DFT results

Task: estimate the rVV10 result for I substituting for Se in 1T-VSe2 [P-3m1] (1 in 18).
Answer: unit-cell parameter a 3.431 angstrom, c lattice constant 6.264 angstrom, average distance from the dopant site to its 3 nearest neighbors 2.821 angstrom and relative change in volume per atom 2.299 %

Task: estimate the r2SCAN result for the (11-20) surface of BaCuBi [P-6m2] (11.6 Å film).
Answer: E_vac − E_CBM 3.06 eV

Task: estimate the PBEsol result for W2Rh3Zn [P4/mmm].
Answer: compression modulus 267 GPa

Q: What does r2SCAN give for the neutral arsenic vacancy (next to 3 Al and 1 In) in InAl3As4 [I2_12_12_1] (cell size N_atoms = 32) (remark: doubtful)?
A: The net spin magnetisation per cell is 0.333 μB and the largest local magnetic moment (spin contribution) is 0.048 μB.